Calculated properties

CaPbHfTiO6 (space group Pm, No. 6) (at 3 GPa) was studied in WC (remark: doubtful: the cells may differ in a second way, such as a distortion that only some of them made, so their differences needn't come from the stated change), where its hole mass (harmonic mean over directions) equals 1.494 m_e.
Within mBJ, the lead aluminum niobium oxide Pb2AlNbO6 (space group Pmm2, No. 25) is found to have a hole mass (harmonic mean over directions) of 0.597 m_e.
Within r2SCAN+D3(BJ), ordered Na2S0.5Se0.5 (space group Amm2, No. 38) is found to have a hole mass (harmonic mean over directions) of 0.557 m_e.
Al5NP4 (space group Imm2, No. 44) (-0.8% uniaxial strain along [010]) was studied in PBE, where its hole mass (harmonic mean over directions) equals 0.437 m_e, its energy relative to the unstrained cell equals 0.551 meV/atom and its uniaxial stress, positive in tension equals -1.183 GPa.
Within GFN1-xTB (tight binding), ordered Ge0.7Si0.3 (space group R3m, No. 160) (+1.6% biaxial strain in the (10-10) plane, other dimensions held) (remark: doubtful: the gap is so narrow that the bands may be inverted) is found to have a hole mass (harmonic mean over directions) of 0.079 m_e.
Within PBE, Ba4HfZrTi2O12 (space group Amm2, No. 38) (+1% biaxial strain in the (100) plane) (remark: doubtful) is found to have a hole mass (harmonic mean over directions) of 1.365 m_e.
o-silicon diphosphide (space group Pbam, No. 55) was studied in PBE+D3(BJ), where its hole mass (harmonic mean over directions) equals 0.399 m_e.
ordered Hg0.5Zn0.5S (space group P-3m1, No. 164) was studied in rev-vdW-DF2, where its hole mass (harmonic mean over directions) equals 0.174 m_e.
trigonal Se (space group P3221) (-2.25% uniaxial strain along [11-20]) was studied in rev-vdW-DF2 (remark: doubtful: it relaxed to a cell whose proportions differ from the given one's by over 8%), where its hole mass (harmonic mean over directions) equals 0.248 m_e, its energy relative to the unstrained cell equals 1.020 meV/atom and its uniaxial stress, positive in tension equals -0.541 GPa. Experimentally, unstrained Se (trigonal, P3121) has a hole mass of 1.4 m_e (density-of-states).
SnPbGe2Se4 (space group Pm, No. 6) (+0.75% biaxial strain in the (001) plane) was studied in LDA, where its hole mass (harmonic mean over directions) equals 0.375 m_e, its energy relative to the unstrained cell equals 0.810 meV/atom and its mean in-plane stress, positive in tension equals 0.706 GPa.
ordered In0.75Ga0.25P (space group P-43m, No. 215) (+1.2% biaxial strain in the (111) plane) was studied in PBE, where its hole mass (harmonic mean over directions) equals 0.114 m_e, its energy relative to the unstrained cell equals 2.971 meV/atom and its mean in-plane stress, positive in tension equals 1.590 GPa.
Within LDA, Cd2MnS2Se (space group P3m1, No. 156) (remark: not the ground state) is found to have a hole mass (harmonic mean over directions) of 0.229 m_e and a largest spin moment on one atom of 4.594 μB.